Simulation summary

| formula | symmetry | system | method | remark | electron work function [eV] | experiment |
|---|---|---|---|---|---|---|
| Nb4ZnSnC2 | P-6m2 | (11-20) surface, 4.8 Å film | GGA-PBEsol | - | 3.96 | - |
| Rh3Cu7(110) | C2/m | 14.1 Å thick film | HSEsol | - | 4.73 | - |
| TiCoNiGa | F-43m | (110) surface, 8.2 Å film | r²SCAN | doubtful | 4.45 | - |
| RhTeS2(10-10) | R-3m | 10.2 Å thick film | HSE | doubtful | 5.10 | - |
| ordered Cr2In0.5Al0.5C(11-20) | P-6m2 | 4.3 Å thick film | r²SCAN | doubtful | 4.25 | - |
| L12-ordered Fe3Pt(311) | - | 6.6 Å thick film | r²SCAN | - | 4.38 | - |
| SrMgLaIn(110) | P4mm | 13.9 Å thick film | GGA-PBEsol | - | 3.16 | - |
| YB6(110) | Pm-3m | 11.5 Å thick film | r²SCAN | - | 5.18 | YB6 (Pm-3m): work function 2.22 eV (extrapolated to 0 K; increases linearly with temperature, thermionic emission) |
| Cs2TlSb(100) | Imm2 | 6.9 Å thick film | GGA-PBEsol | - | 2.38 | - |
| Hf2TiN3(100) | P21/m | 5.4 Å thick film | HSE | - | 3.85 | - |
| ZrIrAs(100) | Imm2 | 8.3 Å thick film | r²SCAN | - | 4.32 | - |
| CaMn2NP | - | slab model of the (100) surface, thickness: approx. 7 Å, indexing: ordered cell | GGA-PBEsol | - | 3.77 | - |